At the HSE level, Sc on C's site in C (space group Fd-3m) (charge 0, spin 1/2, about Cs symmetry, nucleus: C with 4 C at 1.52 to 1.55 Å, 2.25 Å from the atom with the most spin, mean of 2 alike) shows a principal ¹³C hyperfine value (smallest in size) of 18.8 MHz, a principal ¹³C hyperfine value (middle in size) of 19.1 MHz, a principal ¹³C hyperfine value (largest in size) of 27.5 MHz and a core-polarization part of the isotropic ¹³C hyperfine coupling of -2.42 MHz.

At the HSE level, the Vac_C-Ga_Si associate in 4H-SiC (4H polytype, charge 0, spin 1/2, on the hexagonal site of Si and the quasi-cubic site of C, about Cs symmetry, nucleus: C with 4 Si at 1.87 to 1.89 Å, 1.87 Å from the atom with the most spin, mean of 2 alike) shows a principal ¹³C hyperfine value (smallest in size) of 23.3 MHz, a principal ¹³C hyperfine value (middle in size) of 23.5 MHz, a principal ¹³C hyperfine value (largest in size) of 34.0 MHz and a core-polarization part of the isotropic ¹³C hyperfine coupling of -2.78 MHz.

At the HSE level, the C_O-C_Al associate in α-Al₂O₃ (charge 0, spin 1/2, about C1 symmetry, nucleus: C with 1 C at 1.34 Å and 2 O at 1.36 to 1.37 Å, part of the defect, 1.34 Å from the atom with the most spin) shows a principal ¹³C hyperfine value (smallest in size) of -32.6 MHz, a principal ¹³C hyperfine value (middle in size) of -35.7 MHz, a principal ¹³C hyperfine value (largest in size) of -47.2 MHz and a core-polarization part of the isotropic ¹³C hyperfine coupling of 3.30 MHz.